Calculated properties

In2Ca4O in I4_1/amd, (001) surface, 20.5 Å thick film
functional: DFT-PBEsol
calculated band gap: 0.00 eV